Computed values

N at the O position (NO) (site 4 of 4) in MgZn₂O₃ (magnesium zinc oxide) (Pmm2, No. 25) (1 in 24) was studied in PBE, where its ΔE_sub equals 5.2 eV.
Within PET-MAD-S 1.6 (machine-learned potential), Ge substituting for Si in TiTaSi2 (Immm) (1 in 16) is found to have a ΔE_sub of 0.1 eV.
Within PBEsol, Zn at the Ga position (ZnGa) in YScGaN₃ (yttrium scandium gallium nitride) (P3m1, No. 156) (1 in 4) is found to have a ΔE_sub of 1.6 eV.
Hf at the Nb position (Hf_Nb) in NbVO₅ (niobium vanadium oxide) (Cm, No. 8) (1 in 4) was studied in PBEsol (remark: doubtful), where its ΔE_sub equals 0.3 eV.
Ge substituting for P (site 3 of 4) in In5P4As (Cm) (1 in 12) was studied in rev-vdW-DF2 (remark: doubtful: it includes the strain energy of another functional's geometry), where its ΔE_sub equals 1.2 eV.
Ta at the Hf position (TaHf) (next to 4 Al, 6 Hf and 2 Zr) in intermetallic Hf₂ZrAl (Pmm2, No. 25) (1 in 16) was studied in LDA, where its ΔE_sub equals 0.4 eV.
Ga substituting for Si (site 6 of 7) in GeSi7 (R3m) (1 in 28) was studied in MACE-MPA-0 (machine-learned potential), where its ΔE_sub equals 0.4 eV.
Bi substituting for Te (10-fold site) in K5Te3 (P-1) (1 in 12) was studied in PBE (remark: doubtful), where its ΔE_sub equals 2.1 eV.